DFT results

wurtzite BAs in P63mc / r2SCAN / static k value: 9.2
Al2InB3N6 in P31m, trigonal / PBEsol / static k value: 12.7
Sr2OsH6 in Fm-3m, cubic / PW91 / static k value: 10.6
Al4AsP2Sb in Pmm2, orthorhombic / PBE (remark: doubtful) / static k value: 11.7